First-principles data

crystal & space group & case & observed & method & remark & result \\
\hline
BaAu2O4 & I41/a & - & - & HSE06 & - & computed E$_{g}$ (direct) 3.105 eV \\
monoclinic Hf$_{2}$TiSSe$_{5}$ & #8 & under 1.5 GPa pressure & - & optB88-vdW & doubtful: the gap is so narrow that the bands may be crossed or inverted & computed E$_{g}$ (direct) 0.072 eV \\
rhombohedral Cd$_{3}$Mg$_{2}$S$_{4}$Te & #160 & - & - & PBEsol & - & computed E$_{g}$ (direct) 0.441 eV \\
cubic HfAuIn & #216 & - & - & GW (G0W0@r2SCAN) & - & computed E$_{g}$ (direct) 1.296 eV \\
hexagonal ZnMoN$_{2}$ & #194 & +1.5% (10$\bar{1}$0) biaxial strain, out-of-plane dimension fixed & - & PBEsol & doubtful: the gap is so narrow that the bands may be crossed or inverted & computed E$_{g}$ (direct) 1.428 eV \\
33R-SiC & - & +3% (0001) biaxial strain, out-of-plane dimension fixed & unstrained SiC (3C, F-43m): smallest direct gap 5.8 eV (X5v-X1c critical point transition, assigned with band calculation, reflectivity) & LAK & - & computed E$_{g}$ (direct) 3.943 eV \\
In2S3 & C2/m & on the lattice of Sn2S3 & unstrained In2S3 (β, tetragonal, spinel type, I41/amd): smallest direct gap 2.03 eV & HSE06 & - & computed E$_{g}$ (direct) 1.888 eV \\
Mg2Zn2Se3Te & C2 & - & - & HSE06 & - & computed E$_{g}$ (direct) 2.727 eV; harmonic average of the effective mass of holes over crystal directions 0.390 mₑ \\
Al4As4GaInP2 & Cm & on the lattice of InGaAl4P2Sb4 & - & PBEsol & - & computed E$_{g}$ (direct) 0.495 eV \\
GaAsSSe3 & P1 & on the lattice of InAsSSe3 & - & evGW0@r2SCAN & - & computed E$_{g}$ (direct) 2.655 eV \\
monoclinic SrPdO$_{3}$ & #12 & ε$_{biax}$ = +2% in the (010) plane & - & B3PW91 & - & computed E$_{g}$ (direct) 3.544 eV \\
K2AcSbTe4 & P2/m & - & - & HSE06 & - & computed E$_{g}$ (direct) 1.883 eV \\